Computed values

cubic SrTiO3 (Pm-3m) with Cl on 2.08% of the O sites (1.0×10²¹ cm⁻³), periodic array of neutral dopants, at the undoped r2SCAN lattice, no spin-orbit coupling by HSE06 on r²SCAN geometries (remark: not checked against measurements; forms that distort the whole host were lower) → shift on doping of the lowest level into which the valence band edge splits -0.082 eV, spectral weight of the lowest level into which the valence band edge splits 62 %, shift on doping of the second-lowest level into which the valence band edge splits 0.002 eV, spectral weight of the second-lowest level into which the valence band edge splits 33 %
GaN, interstitial Mo (Moᵢ), charge +3, spin 3/2, about Cs symmetry, nucleus: N with 3 Ga at 1.95 to 1.98 Å and 1 Mo at 2.04 Å, 2.04 Å from the atom with the most spin by r²SCAN on HSE06 geometries (remark: in a test radical the isotropic part was over 25% off the all-electron value) → isotropic ¹⁴N hyperfine coupling a 3.70 MHz, axial ¹⁴N hyperfine coupling b (A∥ = a + 2b) -1.56 MHz
amorphous SiOₓ with x = 1.5 (modelled as Si44O66), one HF molecule, at one cell's lowest site, centred 2.42 Å from the nearest atom of the undisturbed glass, closest contact H to O 1.48 Å, at rest by r²SCAN+rVV10 (remark: the glass is a bond-switching model) → Bader charge of the molecule -0.06 e, bond length in the molecule 0.984 Å, largest displacement of an atom of the glass 0.06 Å, strain energy of the glass 0.10 eV
NbAl₃ in I4/mmm, Ca substituting for Al (CaAl), lowest-energy inequivalent site by DFT (r2SCAN) → Bader charge of Ca 1.06 e, magnetic moment of Ca 0 μB, relaxation volume 13.5 Å³, shortest Ca-Nb distance 2.85 Å, shortest Ca-Al distance 2.93 Å